compound, system, functional, remark, thermodynamically stable charge state at E_F = E_VBM of monoclinic HfO₂ [e], stable charge state at E_F = E_CBM of monoclinic HfO₂ [e]
oxygen at an interstitial site near the junction of monoclinic-phase HfO₂(001) and amorphous SiO₂, "2.2 Å into the monoclinic HfO2 from interface 1, bonded to 2 Hf + 1 O at charge +2, bonded to 2 Hf + 1 Si at charge -2", HSE06, one site in one model; shallow levels aren't counted; the defect moves or rebonds away from this site; its depth differs with its charge, 2, -2